SCAN run on CaLa2Mg (P4mm) (remark: doubtful: it includes the strain energy of another functional's geometry) finished: formation energy = -0.03 eV/atom
LDA run on A15 V3Ge finished: formation energy = -0.39 eV/atom [expt.: formation enthalpy = -141.2 kJ/mol (cubic, 298 K)]